[GW (G0W0 from PBE)] BaCa2As2 (P-3m1): computed E_g (direct) = 2.314 eV